DFT results

* Cd7Se2Te5 (space group R3m), neutral H interstitial, 42-atom cell: r²SCANh (remark: doubtful) net spin magnetisation per cell 0.500 μB, maximum local spin moment 0.046 μB
* tetragonal ordered In0.6Al0.4As0.2Sb0.8 (space group No. 119): PET-MAD-S 1.6 (machine-learned potential) GH 24.85 GPa, Hill-averaged Young's modulus 63.77 GPa, stiffness matrix element C11 86.72 GPa, stiffness matrix element C12 22.58 GPa, stiffness matrix element C13 37.69 GPa, stiffness matrix element C33 71.20 GPa